[HSE06 (partly with r²SCAN force constants) + T-matrix and Boltzmann transport] beta-SiC, substitutional platinum on the carbon site, neutral charge state, defect density 1×10²⁰ cm⁻³ (remark: the same calculation in r2SCAN missed its lab check; from a small supercell, whose images affect the defect strongly): lattice thermal conductivity at 300 K (free paths limited by boundaries to 20 nm) = 29.1 W/(m K), lattice thermal conductivity at 300 K (free paths limited by boundaries to 100 nm) = 60.4 W/(m K), lattice thermal conductivity at 300 K (free paths limited by boundaries to 1000 nm) = 89.2 W/(m K)